DFT results

We ran r2SCAN on BaBi2O5 [Cmcm] and found that its cell volume per atom is 18 A^3/atom.